According to r²SCAN, the (100) facet of tetragonal ScZrSi (space group P4/nmm) (8.0 Å slab) has a work function φ of 3.38 eV.
According to optB88-vdW, the (10-10) facet of hexagonal CaCuSn (space group P-62m) (19.1 Å slab) has a work function φ of 2.50 eV.